(11-20) GaIn4Te3Se2 surface [R-3m, rhombohedral], 4.2 Å slab by DFT-r2SCAN => calculated band gap 0.0 eV